DFT results

abstraction reaction Hf(CH$_3$O)$_4$ + F → Hf(CH$_3$O)$_3$(HCHO) + HF in the gas phase by ωB97X-D3(BJ) => Hirshfeld charge of Hf in the first product 0.89 e, interatomic distance R(F-H) of the newly created bond in the second product 0.93 Å, F-H Mayer BO (bond formed, product 2) 0.97, Hirshfeld charge at the F center of the second product -0.22 e
gas-phase reaction HfCp2Cl2 + Si(OSiH3)3 → HfCp2Cl + SiCl(OSiH3)3, second reactant: a molecular model of an E′ centre, which is a threefold Si with an unpaired electron; surface modeled: silica by ωB97X-D3(BJ) => Hirshfeld charge of Hf in the first product 0.39 e, interatomic distance R(Si-Cl) of the newly created bond in the second product 2.06 Å, Si-Cl Mayer BO (bond formed, product 2) 1.12, Hirshfeld charge of the reaction-site Si atom in the second product 0.57 e